Simulation summary

According to r2SCAN+rVV10, hexagonal MoS$_2$ in P6$_3$/mmc (2H polytype, in tension along [2-1-10], other stresses relaxed) (remark: the structure may change to another form before the highest stress) has a separation of the molybdenum–sulfur neighbours most extended by the load at 20% applied tensile strain of 2.518 Å, a separation of the molybdenum–sulfur neighbours most extended by the load at 22.5% applied tensile strain of 2.529 Å and a separation of the molybdenum–sulfur neighbours most extended by the load at 25% applied tensile strain of 2.540 Å.